## CH3I* on Al/Ni-terminated NiAl(110)
rev-vdW-DF2 results
minimum adsorbate–surface I–Ni distance: 2.66 Å
r_max(C–H), adsorbate-internal bonds: 1.10 Å
d(C–I) in the adsorbate: 2.19 Å